First-principles data

When an O atom (bonded to 1 In and 2 Ga at 1.83 to 2.24 Å) in amorphous multicomponent oxide with In, Ga and Zn cations in a mole ratio of 1:2:1 (sample 8, generated by quenching, no defect introduced) is calculated with DFT-r2SCAN (remark: such values missed their lab check; a learned potential made the glass), the oxygen-17 quadrupolar coupling C_Q is 5.40 MHz and the quadrupolar asymmetry is 0.87.

When an O atom (bonded to 3 In; 3.40 Å from the defect) at an O vacancy (charge 0; the missing O was bonded to 1 In and 2 Ga; nearest metals Ga at 1.5 Å, In at 1.5 Å, Ga at 2.5 Å, Ga at 3.3 Å and In at 3.4 Å) in amorphous In-Ga-O with In:Ga = 1:2 is calculated with HSE06 on r²SCAN geometries (remark: such values missed their lab check; a learned potential made the glass), the oxygen-17 quadrupolar coupling C_Q is 5.00 MHz.

We ran HSE06 on r²SCAN geometries on an O atom (bonded to 2 In and 1 Ga; 2.58 Å from the defect) at an O vacancy (charge 0; the missing O was bonded to 3 Ga; nearest metals Ga at 1.5 Å, Ga at 1.8 Å, Ga at 2.4 Å, Ga at 2.9 Å and In at 3.6 Å) in amorphous In-Ga-O with In:Ga = 1:5 (remark: such values missed their lab check; a learned potential made the glass) and found that its oxygen-17 quadrupolar coupling C_Q is 4.24 MHz.

We ran DFT-r2SCAN on an O atom (bonded to 1 Ga and 2 Zn; 3.16 Å from the defect) at interstitial H (charge -1; as H on metal; nearest metals Zn at 1.6 Å, Zn at 1.8 Å, Ga at 2.9 Å, Zn at 3.2 Å and Zn at 3.3 Å) in amorphous Ga-Zn-O with Ga:Zn = 1:1 (remark: such values missed their lab check; a learned potential made the glass; usually not the lowest form at this charge) and found that its oxygen-17 quadrupolar coupling C_Q is 4.71 MHz and its quadrupolar asymmetry is 0.41.

We ran LAK on r²SCAN geometries on an O atom (bonded to 1 Ga and 3 Zn; 2.79 Å from the defect) at interstitial H (charge -1; as H on metal; nearest metals Zn at 1.6 Å, Zn at 1.8 Å, Zn at 2.6 Å, Ga at 2.9 Å and Ga at 3.4 Å) in amorphous multicomponent oxide with In, Ga and Zn cations in a mole ratio of 1:3:6 (remark: such values missed their lab check; a learned potential made the glass; usually not the lowest form at this charge; includes a lasting rearrangement of the glass) and found that its oxygen-17 quadrupolar coupling C_Q is 3.65 MHz.

When an O atom (bonded to 1 In, 1 Ga and 1 Zn; 3.04 Å from the defect) at an O vacancy holding two H (charge 0; as two H on metals; the missing O was bonded to 2 In and 2 Zn; nearest metals In at 2.0 Å, Zn at 2.0 Å, Zn at 2.2 Å, In at 2.7 Å and Ga at 3.3 Å) in amorphous InGaZnO4 quenched at 3 K/ps is calculated with HSE06 on r²SCAN geometries (remark: such values missed their lab check; a learned potential made the glass), the oxygen-17 quadrupolar coupling C_Q is 4.95 MHz.

When an O atom (bonded to 2 In, 1 Ga and 1 Zn; 2.74 Å from the defect) at interstitial H (charge -1; as a hydroxyl; nearest metals Ga at 2.2 Å, Zn at 2.3 Å, In at 2.4 Å, In at 3.0 Å and In at 3.0 Å) in amorphous multicomponent oxide with In, Ga and Zn cations in a mole ratio of 2:1:1 is calculated with DFT-r2SCAN (remark: such values missed their lab check; a learned potential made the glass; it may ionize in a larger cell; metals trap two of the electrons, and in HSE06 such forms are almost never as stable as charge +1), the oxygen-17 quadrupolar coupling C_Q is -3.37 MHz and the quadrupolar asymmetry is 0.21.

We ran DFT-r2SCAN on an O atom (bonded to 3 In; 3.15 Å from the defect) at an O vacancy with one H 2.5 Å away (charge -1; as H on metal; the missing O was bonded to 3 In; the metals nearest to the vacant site are In at 1.7 Å, In at 2.0 Å, In at 2.5 Å, In at 3.3 Å and In at 4.0 Å) in In2O3 (amorphous) (remark: such values missed their lab check; a learned potential made the glass; it may ionize in a larger cell; metals trap two of the electrons, and in HSE06 such forms are almost never as stable as charge +1) and found that its oxygen-17 quadrupolar coupling C_Q is 4.48 MHz and its quadrupolar asymmetry is 0.15.

We ran LAK on r²SCAN geometries on an O atom (bonded to 3 In and 1 Ga; 3.31 Å from the defect) at interstitial H (charge -1; as H on metal; nearest metals Ga at 1.7 Å, In at 1.9 Å, In at 2.9 Å, In at 3.2 Å and Ga at 3.6 Å) in amorphous In-Ga-O with In:Ga = 2:1 (remark: such values missed their lab check; a learned potential made the glass; usually not the lowest form at this charge; the sign means little, as η is near 1) and found that its oxygen-17 quadrupolar coupling C_Q is -1.83 MHz.

When an O atom (bonded to 2 In and 1 Ga; 3.50 Å from the defect) at an O vacancy with one H 3.6 Å away (charge -1; as H on metal; the missing O was bonded to 3 In and 1 Ga; the metals nearest to the vacant site are Ga at 1.3 Å, In at 1.7 Å, In at 2.6 Å, In at 2.6 Å and In at 3.7 Å) in amorphous In-Ga-O with In:Ga = 3:1 is calculated with DFT-r2SCAN (remark: such values missed their lab check; a learned potential made the glass; metals trap two of the electrons, and in HSE06 such forms are almost never as stable as charge +1), the oxygen-17 quadrupolar coupling C_Q is 5.59 MHz and the quadrupolar asymmetry is 0.37.

We ran DFT-r2SCAN on an O atom (neighbours Ga at 1.86 Å (which has 4 O), In at 2.18 Å (5 O), In at 2.41 Å (5 O), In at 2.42 Å (6 O); 2.45 Å from the defect) at interstitial H (charge -1; as H on metal; nearest metals In at 1.9 Å, In at 2.1 Å, Ga at 2.3 Å, Ga at 2.6 Å and In at 2.8 Å) in amorphous multicomponent oxide with In, Ga and Zn cations in a mole ratio of 10:1:1 (remark: such values missed their lab check; a learned potential made the glass; usually not the lowest form at this charge) and found that its oxygen-17 quadrupolar coupling C_Q is 3.70 MHz and its quadrupolar asymmetry is 0.62.

When an O atom (bonded to 2 In, 1 Ga and 1 Zn; 2.58 Å from the defect) at interstitial H (charge -1; as H on metal; nearest metals Zn at 1.6 Å, In at 1.9 Å, In at 2.3 Å, Zn at 3.0 Å and Zn at 3.5 Å) in amorphous multicomponent oxide with In, Ga and Zn cations in a mole ratio of 3:1:1 is calculated with DFT-r2SCAN (remark: such values missed their lab check; a learned potential made the glass; usually not the lowest form at this charge), the oxygen-17 quadrupolar coupling C_Q is -2.25 MHz and the quadrupolar asymmetry is 0.61.

When an O atom (bonded to 2 In and 2 Zn; 3.64 Å from the defect) (the higher in coupling of 2 such) at an O vacancy with one H 3.2 Å away (charge -1; as H on metal; the missing O was bonded to 1 In, 1 Ga and 1 Zn; the metals nearest to the vacant site are In at 1.7 Å, In at 2.0 Å, In at 2.3 Å, Zn at 2.3 Å and Zn at 3.7 Å) in amorphous multicomponent oxide with In, Ga and Zn cations in a mole ratio of 5:1:6 is calculated with HSE06 on r²SCAN geometries (remark: such values missed their lab check; a learned potential made the glass; the structure isn't a minimum in HSE06; metals trap two of the electrons, and in HSE06 such forms are almost never as stable as charge +1), the oxygen-17 quadrupolar coupling C_Q is -3.39 MHz.

When an O atom (bonded to 2 In and 1 Zn at 1.90 to 2.09 Å) in amorphous In-Zn-O with In:Zn = 1:1 (sample 6, generated by quenching, no defect introduced) is calculated with DFT-r2SCAN (remark: such values missed their lab check; a learned potential made the glass), the oxygen-17 quadrupolar coupling C_Q is 4.96 MHz and the quadrupolar asymmetry is 0.42.

We ran HSE06 on r²SCAN geometries on an O atom (bonded to 2 In and 2 Zn at 1.97 to 2.24 Å) in amorphous In-Zn oxide (In:Zn = 2:1) (defect-free, quenched sample 3) (remark: such values missed their lab check; a learned potential made the glass; the sign means little, as η is near 1) and found that its oxygen-17 quadrupolar coupling C_Q is -1.91 MHz.

When an O atom (bonded to 3 Ga at 1.88 to 1.90 Å) in amorphous Ga-Zn-O with Ga:Zn = 2:1 (sample 7, generated by quenching, no defect introduced) is calculated with DFT-r2SCAN (remark: such values missed their lab check; a learned potential made the glass), the oxygen-17 quadrupolar coupling C_Q is 5.92 MHz and the quadrupolar asymmetry is 0.31.

We ran DFT-r2SCAN on an O atom (bonded to 4 Zn; 3.22 Å from the defect) at interstitial H (charge -1; as H on metal; nearest metals Zn at 1.7 Å, Zn at 1.7 Å, Zn at 2.6 Å, Zn at 2.7 Å and Zn at 2.9 Å) in amorphous In-Zn-O with In:Zn = 1:2 (remark: such values missed their lab check; a learned potential made the glass; usually not the lowest form at this charge; includes a lasting rearrangement of the glass) and found that its oxygen-17 quadrupolar coupling C_Q is -1.87 MHz and its quadrupolar asymmetry is 0.59.

When an O atom (bonded to 2 In and 1 Ga at 1.91 to 2.12 Å) (the lower in coupling of 2 such) in amorphous In-Ga oxide (In:Ga = 1:1) (defect-free, quenched sample 8) is calculated with DFT-r2SCAN (remark: such values missed their lab check; a learned potential made the glass), the oxygen-17 quadrupolar coupling C_Q is 3.80 MHz and the quadrupolar asymmetry is 0.61.

We ran HSE06 on r²SCAN geometries on an O atom (bonded to 3 Ga; 2.91 Å from the defect) at interstitial H (charge +1; as a hydroxyl; nearest metals Ga at 2.4 Å, Ga at 2.5 Å, Ga at 3.0 Å, Ga at 3.1 Å and Ga at 3.2 Å) in Ga2O3 (amorphous) (remark: such values missed their lab check; a learned potential made the glass) and found that its oxygen-17 quadrupolar coupling C_Q is 6.09 MHz.

When an O atom (bonded to 3 In at 2.08 to 2.12 Å) in amorphous In-Zn-O with In:Zn = 5:1 (sample 6, generated by quenching, no defect introduced) is calculated with DFT-r2SCAN (remark: such values missed their lab check; a learned potential made the glass), the oxygen-17 quadrupolar coupling C_Q is 4.07 MHz and the quadrupolar asymmetry is 0.61.

When an O atom (bonded to 2 In, 1 Ga and 1 Zn at 2.01 to 2.27 Å) in amorphous In-Ga-Zn oxide (In:Ga:Zn = 2:1:2) (defect-free, quenched sample 5) is calculated with DFT-r2SCAN (remark: such values missed their lab check; a learned potential made the glass; the sign means little, as η is near 1), the oxygen-17 quadrupolar coupling C_Q is -1.96 MHz and the quadrupolar asymmetry is 0.91.

We ran DFT-r2SCAN on an O atom (bonded to 2 Ga and 1 Zn; to 2 Ga and 2 Zn without the defect; 3.46 Å from the defect) at an O vacancy with one H 3.9 Å away (charge -1; as H on metal; the missing O was bonded to 1 Ga and 3 Zn; the metals nearest to the vacant site are Zn at 1.5 Å, Zn at 1.6 Å, Zn at 1.8 Å, Zn at 2.0 Å and Zn at 3.3 Å) in amorphous Ga-Zn-O with Ga:Zn = 1:2 (remark: such values missed their lab check; a learned potential made the glass; metals trap two of the electrons, and in HSE06 such forms are almost never as stable as charge +1) and found that its oxygen-17 quadrupolar coupling C_Q is 4.71 MHz and its quadrupolar asymmetry is 0.11.

When an O atom (bonded to 1 In and 3 Zn; 3.44 Å from the defect) at an O vacancy (charge 0; the missing O was bonded to 4 Zn; nearest metals Zn at 1.6 Å, Zn at 1.8 Å, Zn at 1.9 Å, Zn at 2.1 Å and Zn at 3.5 Å) in amorphous In-Zn oxide (In:Zn = 1:3) is calculated with DFT-r2SCAN (remark: such values missed their lab check; a learned potential made the glass), the oxygen-17 quadrupolar coupling C_Q is -2.30 MHz and the quadrupolar asymmetry is 0.50.

We ran LAK on r²SCAN geometries on an O atom (bonded to 3 Ga; 2.09 Å from the defect) at an O vacancy holding two H (charge 0; as two H on metals; the missing O was bonded to 3 Ga; nearest metals Ga at 1.7 Å, Ga at 1.9 Å, Ga at 2.0 Å, Ga at 3.2 Å and Zn at 3.2 Å) in amorphous Ga-Zn-O with Ga:Zn = 5:1 (remark: such values missed their lab check; a learned potential made the glass; includes a lasting rearrangement of the glass) and found that its oxygen-17 quadrupolar coupling C_Q is 3.03 MHz.